HSE06 gives a neutral Pd vacancy (next to 2 Bi, 8 Pd and 2 Ti) in TiPd6Bi (space group P4/mmm) (32-atom cell, from the pure elements) (remark: doubtful: it includes the strain energy of another functional's geometry) an E_form of 1.70 eV.
r2SCAN gives the neutral hydrogen interstitial in Bi3InTe6 (space group No. 36) (40-atom host supercell, chemical potentials taken from the elemental phases) an E_form of 0.43 eV.
rVV10 predicts that a neutral S vacancy (site 3 of 4) in Hf2ZrTaS8 (space group P2/m) (24-atom cell, from the pure elements) has an E_form of 4.17 eV.
r²SCAN+SOC gives neutral antisite gallium on the selenium sublattice (site 2 of 2) in Y4GaTeSe2 (space group No. 10) (32-atom host supercell, chemical potentials taken from the elemental phases) an E_form of 2.85 eV.
r²SCAN+rVV10 predicts that neutral antisite aluminum on the copper sublattice in CrCuAl (space group No. 129) (24-atom host supercell, chemical potentials taken from the elemental phases) has an E_form of 0.34 eV.
r²SCAN+SOC gives the neutral carbon interstitial in Nb11W5 (space group No. 221) (32-site supercell, μ_W at the W-rich limit) (remark: doubtful: it includes the strain energy of another functional's geometry) an E_form of -0.61 eV.
PBEsol predicts that neutral antisite sulfur on the tin sublattice (next to 5 As and 1 S) in Sn4As3S (space group No. 65) (32-atom host supercell, chemical potentials taken from the elemental phases) has an E_form of 0.75 eV.
HSE06 gives the neutral hydrogen interstitial in Ba2VPO7 (space group No. 8) (33-atom host supercell, chemical potentials taken from the elemental phases) an E_form of 0.00 eV.
r2SCAN gives a neutral iridium monovacancy in V6IrGe (space group No. 200) (32-atom host supercell, chemical potentials taken from the elemental phases) an E_form of 5.36 eV.
SevenNet-0 (machine-learned potential) gives a neutral Ga vacancy in Ti4GaGe7 (space group C2) (48-atom cell, from the pure elements) an E_form of 0.61 eV.
r2SCAN gives a neutral palladium monovacancy (site 5 of 5) in Y3Pd12Bi (space group No. 123) (32-atom host supercell, chemical potentials taken from the elemental phases) an E_form of 1.21 eV.
r2SCAN gives a neutral hafnium monovacancy (site 1 of 2) in Hf2Zr2TiN5 (space group No. 107) (50-atom host supercell, chemical potentials taken from the elemental phases) an E_form of 1.59 eV.
PBEsol predicts that a neutral carbon monovacancy (site 2 of 5) in Nb2Si3C5 (space group No. 156) (40-atom host supercell, chemical potentials taken from the elemental phases) has an E_form of 1.49 eV.
PBEsol predicts that a neutral lithium self-interstitial in LiZnBO3 (space group No. 2) (48-atom host supercell, chemical potentials taken from the elemental phases) has an E_form of 0.67 eV.
LDA gives a neutral selenium self-interstitial in Pb4SSe3 (space group No. 123) (32-atom host supercell, chemical potentials taken from the elemental phases) (remark: doubtful: it includes the strain energy of another functional's geometry) an E_form of 0.59 eV.
PBEsol gives a neutral magnesium monovacancy (6-fold site) in Mg3ZnSn2O8 (space group No. 44) (28-atom host supercell, chemical potentials taken from the elemental phases) an E_form of 8.59 eV.